DFT results

We ran r²SCAN+U on CrFe5Ni3Li6O15 (C2/c) and found that its volume per atom is 8.9 Å^3/atom.

When Cu3Co9O16 (C222) is calculated with r²SCAN+U, the volume per atom is 9.3 Å^3/atom.

When SnPbBa (P2/m) (start: HSE06) is calculated with G0W0 from HSE06 with spin-orbit coupling, the E_inv (G0W0, negative for inverted bands) is -2.03 eV.

We ran DFT (PBEsol) on MnAs2 (Pnnm) and found that its largest atom-resolved magnetic moment is 1.01 μB, its spontaneous magnetization is 0.25 T, its Fermi-level spin polarization magnitude is 100 % and its energy by which FM order is favored over the best competing order is 23 meV per magnetic atom.